| crystal | space group | system | theory | remark | result |
|---|---|---|---|---|---|
| ZrTaAl₄ | No. 216 | - | BEEF-vdW | - | density of states N(E) averaged over approximately EF ± 0.2 eV 0.451 states/eV per atom |
| ZrIr₂Li | No. 123 | - | DFT-HSE06 | - | density of states N(E) averaged over approximately EF ± 0.2 eV 0.426 states/eV per atom; modulus of rigidity (Hill average) 64.50 GPa; Young's modulus E in the Hill approximation 173.3 GPa; c11 254.8 GPa; c12 117.1 GPa; c13 175.4 GPa |
| SrMgGa₂ | No. 160 | - | DFT-PBEsol | - | density of states N(E) averaged over approximately EF ± 0.2 eV 0.523 states/eV per atom; Fermi velocity averaged over the Fermi surface 4.452 10⁵ m/s; modulus of rigidity (Hill average) 20.66 GPa; Young's modulus E in the Hill approximation 52.04 GPa; c11 71.10 GPa; c12 27.46 GPa |
| WNi₂ | No. 71 | - | DFT-PBEsol | - | density of states N(E) averaged over approximately EF ± 0.2 eV 0.600 states/eV per atom; Fermi velocity averaged over the Fermi surface 4.156 10⁵ m/s; modulus of rigidity (Hill average) 115.5 GPa; Young's modulus E in the Hill approximation 304.6 GPa; polycrystalline Poisson's ratio ν (Hill average) 0.318; longitudinal acoustic velocity (polycrystalline average) 5.587 km/s |
| TaVGa | No. 74 | (100) plane strained biaxially by +1%, remaining dimensions unchanged | r2SCAN-L | - | density of states N(E) averaged over approximately EF ± 0.2 eV 0.736 states/eV per atom |
| Ir3In2Al | P4/mmm | +1.2% biaxial strain in the (001) plane | DFT-PBEsol | - | density of states N(E) averaged over approximately EF ± 0.2 eV 0.322 states/eV per atom; strain-induced change in total energy 3.388 meV/atom; average in-plane stress (tensile positive) 2.969 GPa |
| Sn₃Se₂Te₄ | No. 164 | - | HSE03 | - | density of states N(E) averaged over approximately EF ± 0.2 eV 0.501 states/eV per atom |
| Nb₂V₃Fe | No. 166 | -1.5% (0001) biaxial strain | DFT-HSE06 | doubtful: the k-mesh, or the interpolation on it, may be too coarse | density of states N(E) averaged over approximately EF ± 0.2 eV 0.503 states/eV per atom |
| Nb₄AsP₃ | No. 5 | - | mBEEF | - | density of states N(E) averaged over approximately EF ± 0.2 eV 0.110 states/eV per atom |
| CaPdSn | No. 129 | - | DFT (LDA) | - | density of states N(E) averaged over approximately EF ± 0.2 eV 0.622 states/eV per atom |
| rhombohedral Bi | R-3m | +1.5% uniaxial strain along [1-100] | DFT-PBEsol | - | density of states N(E) averaged over approximately EF ± 0.2 eV 0.110 states/eV per atom; strain-induced change in total energy 1.283 meV/atom; uniaxial stress (tension positive) 0.789 GPa |
| half-Heusler MnCoTe | - | - | DFT-r2SCAN | - | density of states N(E) averaged over approximately EF ± 0.2 eV 0.425 states/eV per atom; Fermi velocity averaged over the Fermi surface 4.683 10⁵ m/s; near-EF spin polarization 97.32 %; maximum site-projected spin moment 3.852 μB |